DFT results

With harmonic transition-state theory on RPBE//rev-vdW-DF2, we obtain for SiHN(C(CH3)(NCH3))(CH3)* → Me-amd* + SiH* on the Si-terminated CoSi2(111) surface (Me-amd: N,N'-dimethylacetamidinate) a log10 of the rate constant of the forward reaction in s⁻¹ at 200 °C of 0.3, a log10 of the rate constant of the forward reaction in s⁻¹ at 300 °C of 2.5, a log10 of the rate constant of the forward reaction in s⁻¹ at 400 °C of 4.0 and a base-10 logarithm of the per-site reverse rate constant in s⁻¹ at 300 °C and unit coverages of 1.2. Calculations on H transfer from adsorbed SiH3I to the Si/Ti-terminated C54-TiSi2(131) surface (unit cell with a < b < c) to give SiH2I* and H* with harmonic transition-state theory on rev-vdW-DF2 (remark: this method missed its lab check on barriers; it probably has a faster way to split) yield a log10 of the rate constant of the forward reaction in s⁻¹ at 200 °C of 13.0, a log10 of the rate constant of the forward reaction in s⁻¹ at 300 °C of 13.1, a log10 of the rate constant of the forward reaction in s⁻¹ at 400 °C of 13.1, a base-10 logarithm of the per-site reverse rate constant in s⁻¹ at 300 °C and unit coverages of 8.5 and a log₁₀ of the surface reaction probability per collision from the gas phase at 300 °C of 0.0. Calculations on the H2O + F → HF + OH reaction with all species adsorbed on Mo(321) with harmonic transition-state theory on RPBE//rev-vdW-DF2 yield a log10 k_fwd (s⁻¹ per site, unit coverages) at 200 °C of 6.0, a log10 k_fwd (s⁻¹ per site, unit coverages) at 300 °C of 7.1, a log10 k_fwd (s⁻¹ per site, unit coverages) at 400 °C of 7.8 and a base-10 logarithm of the per-site reverse rate constant in s⁻¹ at 300 °C and unit coverages of 10.2. With harmonic transition-state theory on optB88-vdW//rev-vdW-DF2, we obtain for the Ti(HI)(NH)* fragmentation step giving Ti(NH)* + HI* on a TiN(100) slab with an N/Ti mixed termination (remark: the same calculation in rev-vdW-DF2 missed its lab check on barriers) a log10 of the rate constant of the forward reaction in s⁻¹ at 200 °C of 8.0, a log10 of the rate constant of the forward reaction in s⁻¹ at 300 °C of 9.0, a log10 of the rate constant of the forward reaction in s⁻¹ at 400 °C of 9.6 and a base-10 logarithm of the per-site reverse rate constant in s⁻¹ at 300 °C and unit coverages of 12.9.